DFT results

When V_O with added H near the a-HfO2/a-InGaZn4O7 interface (d_int = 2.7 Å (in a-InGaZn4O7, from interface #1)) is calculated with TASK (remark: one site in one model; shallow levels aren't counted; the passivant doesn't stay bonded at the defect; includes a wider rearrangement of the stack), the most stable defect charge state with the Fermi energy at the amorphous InGaZn4O7 valence-band edge is 3 e and the stable defect charge for the Fermi level at the bottom of the conduction band of amorphous InGaZn4O7 is 1 e.
We ran TASK on missing O atom near the interface of amorphous Al2O3 with amorphous InGaZn4O7 (d_int = 0.4 Å (in a-Al2O3, from interface #2)) (remark: one site in one model; shallow levels aren't counted; a nearby site is lower; a lower state of another sort isn't counted; includes a wider rearrangement of the stack; a lower structure may be missing) and found that its most stable defect charge state with the Fermi energy at the amorphous InGaZn4O7 valence-band edge is 2 e and its stable defect charge for the Fermi level at the bottom of the conduction band of amorphous InGaZn4O7 is 0.00 e.